DFT results

tetragonal ZrO2 in P42/nmc with Al at 12.5% and Ti at 6.25% of the cation sites and O vacancies at 3.12% of the O sites for charge neutrality, stress-free, one quasi-random Zr26Al4Ti2O62 cell / LDA (remark: the same calculation in r2SCAN+rVV10 missed its lab check) / relative energy with respect to the ferroelectric Pca2_1 phase -56.8 meV per formula unit
(Sc,Nb)-codoped ZrO2 in the non-polar Pbcn phase, with Sc on 12.5% and Nb on 12.5% of cation sites, stress-free, one quasi-random Zr24Sc4Nb4O64 cell / PBEsol (remark: not checked against measurements) / relative energy with respect to the ferroelectric Pca2_1 phase 71.5 meV per formula unit
Ta-substituted HfO2 in the non-polar orthorhombic Pbcn structure with 12.5% dopant and 3.12% compensating vacancies, both on the cation sublattice, stress-free, one quasi-random Hf27Ta4O64 cell / r²SCAN+rVV10 (remark: not checked against measurements) / relative energy with respect to the ferroelectric Pca2_1 phase 36.0 meV per formula unit
aluminum and germanium co-doped monoclinic ZrO2 (P21/c) on 6.25% and 3.12% of cation sites respectively, with 1.56% of O sites vacant for charge compensation, stress-free, one quasi-random Zr29Al2GeO63 cell / HSE06 on r²SCAN+rVV10 geometries (remark: not checked against measurements; the polar phase is strongly distorted) / relative energy with respect to the ferroelectric Pca2_1 phase -46.9 meV per formula unit
antipolar orthorhombic (Pbca) ZrO2 with Ce on 6.25% of the cation sites, with the dopants filling adjacent cation planes in turn, normal to the polar phase's c axis, stress-free, Zr30Ce2O64 cell / HSE06 on r²SCAN+rVV10 geometries (remark: not checked against measurements) / relative energy with respect to the ferroelectric Pca2_1 phase -4.4 meV per formula unit
t-HfO2:Mg (P42/nmc) with 3.12% Mg on the cation sublattice and 1.56% charge-compensating V_O on the O sublattice, stress-free, one quasi-random Hf31MgO63 cell / LDA (remark: the same calculation in r2SCAN+rVV10 missed its lab check) / relative energy with respect to the ferroelectric Pca2_1 phase 49.1 meV per formula unit
gadolinium and titanium co-doped monoclinic ZrO2 (P21/c) on 6.25% and 3.12% of cation sites respectively, with 1.56% of O sites vacant for charge compensation, stress-free, one quasi-random Zr29Gd2TiO63 cell / LDA (remark: not checked against measurements) / relative energy with respect to the ferroelectric Pca2_1 phase -32.9 meV per formula unit
tetragonal ZrO2 in P42/nmc with La at 12.5% and Ti at 6.25% of the cation sites and O vacancies at 3.12% of the O sites for charge neutrality, stress-free, one quasi-random Zr26La4Ti2O62 cell / r2SCAN (remark: the same calculation in r2SCAN+rVV10 missed its lab check; the polar phase is strongly distorted; the tetragonal cell is distorted, and is tetragonal only on average) / relative energy with respect to the ferroelectric Pca2_1 phase -29.6 meV per formula unit
monoclinic ZrO2 (P21/c) alloyed with La and Ta at 12.5% and 12.5% of the metal sites, respectively, stress-free, one quasi-random Zr24La4Ta4O64 cell / r²SCAN+rVV10 (remark: not checked against measurements; the polar phase is strongly distorted) / relative energy with respect to the ferroelectric Pca2_1 phase 14.0 meV per formula unit
tetragonal ZrO2 in P42/nmc with La at 3.12% and Gd at 3.12% of the cation sites and O vacancies at 1.56% of the O sites for charge neutrality, stress-free, one quasi-random Zr30LaGdO63 cell / r2SCAN (remark: the same calculation in r2SCAN+rVV10 missed its lab check) / relative energy with respect to the ferroelectric Pca2_1 phase 4.5 meV per formula unit
ZrO2, tetragonal, S.G. P42/nmc, cation sites 6.25% Sc and 6.25% Ta, stress-free, one quasi-random Zr28Sc2Ta2O64 cell / HSE06 on r²SCAN+rVV10 geometries (remark: the same calculation in r2SCAN+rVV10 missed its lab check) / relative energy with respect to the ferroelectric Pca2_1 phase 36.4 meV per formula unit
lanthanum and cerium co-doped monoclinic HfO2 (P21/c) on 12.5% and 6.25% of cation sites respectively, with 3.12% of O sites vacant for charge compensation, stress-free, one quasi-random Hf26La4Ce2O62 cell / r2SCAN (remark: not checked against measurements; the polar phase is strongly distorted) / relative energy with respect to the ferroelectric Pca2_1 phase 24.9 meV per formula unit
yttrium and gadolinium co-doped monoclinic Hf0.5Zr0.5O2 (P21/c) on 3.12% and 3.12% of cation sites respectively, with 1.56% of O sites vacant for charge compensation, stress-free, one quasi-random Hf15Zr15YGdO63 cell / r²SCAN+rVV10 (remark: not checked against measurements) / relative energy with respect to the ferroelectric Pca2_1 phase -24.9 meV per formula unit
Sc,F-codoped t-ZrO2 (P42/nmc) with 6.25% Sc on the cation sublattice and 3.12% F on the anion sublattice, stress-free, one quasi-random Zr30Sc2O62F2 cell / r2SCAN (remark: the same calculation in r2SCAN+rVV10 missed its lab check) / relative energy with respect to the ferroelectric Pca2_1 phase 36.2 meV per formula unit
tetragonal (P42/nmc) HfO2 with Sr on 3.12% of the cation sites and compensating vacancies on 1.56% of the O sites, stress-free, one quasi-random Hf31SrO63 cell / LDA (remark: the same calculation in r2SCAN+rVV10 missed its lab check; the tetragonal cell is distorted, and is tetragonal only on average) / relative energy with respect to the ferroelectric Pca2_1 phase 37.6 meV per formula unit
lutetium-doped HfO2, monoclinic P21/c polymorph, 6.25% cation-site substitution, 1.56% of O sites vacant as compensation, stress-free, one quasi-random Hf30Lu2O63 cell / HSE06 on r²SCAN+rVV10 geometries (remark: not checked against measurements) / relative energy with respect to the ferroelectric Pca2_1 phase -63.2 meV per formula unit
Mo-substituted HfO2 in the non-polar orthorhombic Pbcn structure with 6.25% dopant and 3.12% compensating vacancies, both on the cation sublattice, stress-free, one quasi-random Hf29Mo2O64 cell / r²SCAN+rVV10 (remark: not checked against measurements) / relative energy with respect to the ferroelectric Pca2_1 phase 46.7 meV per formula unit
t-HfO2:Co (P42/nmc) with 3.12% Co on the cation sublattice and 1.56% charge-compensating V_O on the O sublattice, stress-free, one quasi-random Hf31CoO63 cell / r²SCAN+rVV10 (remark: this method missed its lab check) / relative energy with respect to the ferroelectric Pca2_1 phase 60.1 meV per formula unit
(Lu,Ta)-codoped Hf0.5Zr0.5O2 in the non-polar Pbcn phase, with Lu on 6.25% and Ta on 6.25% of cation sites, stress-free, one quasi-random Hf14Zr14Lu2Ta2O64 cell / PBEsol (remark: not checked against measurements) / relative energy with respect to the ferroelectric Pca2_1 phase 76.4 meV per formula unit
monoclinic HfO2 (P21/c) alloyed with Al and Ta at 6.25% and 6.25% of the metal sites, respectively, stress-free, one quasi-random Hf28Al2Ta2O64 cell / r²SCAN+rVV10 (remark: not checked against measurements) / relative energy with respect to the ferroelectric Pca2_1 phase -46.5 meV per formula unit
tetragonal ZrO2 in P42/nmc with La at 6.25% and Ti at 3.12% of the cation sites and O vacancies at 1.56% of the O sites for charge neutrality, stress-free, one quasi-random Zr29La2TiO63 cell / LDA (remark: the same calculation in r2SCAN+rVV10 missed its lab check) / relative energy with respect to the ferroelectric Pca2_1 phase -25.8 meV per formula unit
nickel-doped Hf0.5Zr0.5O2, monoclinic P21/c polymorph, 6.25% cation-site substitution, 3.12% of O sites vacant as compensation, stress-free, one quasi-random Hf15Zr15Ni2O62 cell / HSE06 on r²SCAN+rVV10 geometries (remark: not checked against measurements) / relative energy with respect to the ferroelectric Pca2_1 phase -64.5 meV per formula unit
antipolar orthorhombic Pbca ZrO2 with a gadolinium cation fraction of 18.8% and a compensating oxygen-vacancy concentration of 4.69% of O sites, stress-free, one quasi-random Zr26Gd6O61 cell / HSE06 on r²SCAN+rVV10 geometries (remark: not checked against measurements; the polar phase is strongly distorted; a more distorted form of the stress-free polar phase is lower; the antipolar phase is strongly distorted; a more distorted form of the stress-free antipolar phase is lower) / relative energy with respect to the ferroelectric Pca2_1 phase -11.3 meV per formula unit
silicon-doped Hf0.5Zr0.5O2, antipolar orthorhombic phase (Pbca), dopant concentration 3.12% of cation sites, stress-free, one quasi-random Zr16Hf15SiO64 cell / r2SCAN (remark: not checked against measurements) / relative energy with respect to the ferroelectric Pca2_1 phase 3.1 meV per formula unit